V_Al^0 in a sheet of GaAlSe3 (gallium aluminum selenide) (60-atom host supercell) was studied in PBEsol (remark: doubtful: the cell isn't fully relaxed), where its net spin moment of the cell equals 1.5 μB and its largest spin moment on one atom equals 0.305 μB.
The (001) surface of Pd2B (Pnnm) (7.8 Å film) was studied in r²SCAN, where its density of states within about 0.2 eV of the Fermi level equals 0.406 states/eV per atom.